Calculated properties

TaPt₂S₅Te [Cm]
functional: r2SCAN+D3(BJ)
formation energy from the elements: -0.58 eV/atom

Ti₄ZnGe₇ [I4̄m2]
functional: DFT-LDA
remark: doubtful: it includes the strain energy of another functional's geometry
formation energy from the elements: -0.50 eV/atom

ordered Ga₂GeSe₀.₅S₀.₅ [I4̄]
functional: HSE06 hybrid DFT
formation energy from the elements: -0.35 eV/atom

Sc₄AsTe₃ [I4/mmm]
functional: DFT-LDA
remark: doubtful: it includes the strain energy of another functional's geometry
formation energy from the elements: -1.29 eV/atom

GaAl₄InP₃Sb₃ [Pm]
functional: TM
remark: doubtful: the cell isn't fully relaxed
formation energy from the elements: -0.20 eV/atom

V₃C [Pmmn]
functional: TM
remark: doubtful: it includes the strain energy of another functional's geometry
formation energy from the elements: -0.36 eV/atom

Zn₃Ta₂O₈ [C2/c]
functional: r2SCAN+D3(BJ)-ATM
remark: doubtful: it includes the strain energy of another functional's geometry
formation energy from the elements: -2.44 eV/atom

SrIrCoB₂ [I4̄m2]
functional: r2SCAN+rVV10
formation energy from the elements: -0.46 eV/atom

TiTaNi₂Al₄ [Pmm2]
functional: SCAN+rVV10
formation energy from the elements: -0.38 eV/atom

Ba₃SiO [I4/mcm]
functional: DFT-LDA
remark: doubtful: it includes the strain energy of another functional's geometry
formation energy from the elements: -1.34 eV/atom

La2Rh2Ga [Cmce]
functional: SevenNet-l3i5 (machine-learned potential)
remark: doubtful: it relaxed to a cell whose proportions differ from the given one's by over 8%
formation energy from the elements: -0.84 eV/atom

Hg2Zn2S3Se [Cm]
functional: HSE06 hybrid DFT
formation energy from the elements: -0.58 eV/atom

MnRuIn₂Sn₂ [P42₁2]
functional: MACE-MPA-0 (machine-learned potential)
formation energy from the elements: -0.07 eV/atom

V₂FeGa [Ama2]
functional: HSE06 hybrid DFT
remark: doubtful: it includes the strain energy of another functional's geometry
formation energy from the elements: 0.09 eV/atom

double perovskite lanthanum zinc titanate
functional: r2SCAN meta-GGA
formation energy from the elements: -3.27 eV/atom

Mn₃FePdNi₅ [Pmm2]
functional: DFT-LDA
remark: doubtful: it includes the strain energy of another functional's geometry
formation energy from the elements: 0.14 eV/atom